At the DFT-r2SCAN level, trigonal SrMg2SbBi (#156) shows a θ_D from elastic constants of 245.3 K.
According to DFT-r2SCAN, hexagonal In3Co2Nb3 (#189) has an average volume per atom of 17.3 Å^3/atom.